CoNa2Te2F (P-3m1, no. 164) by r²SCAN => intraband plasma frequency 0.88 eV, RMS Fermi velocity 1.89 ×10⁵ m/s, ρλ 129 ×10⁻¹⁶ Ω m², minimum plasma frequency 0.02 eV, largest principal value of ω_p 1.08 eV, product of resistivity and electron mean free path along the most favourable axis 86.3 ×10⁻¹⁶ Ω m²
Ga2Pt2YSr (P-3m1, no. 164) by r²SCAN => bulk modulus 83 GPa